compound & symmetry & system & theory & first-step CO uptake by mass [%] \\
\hline
V$_2$AgO$_6$ & P$\bar{1}$ & species: CO, start: crystal & r2SCAN+U & 4.1 \\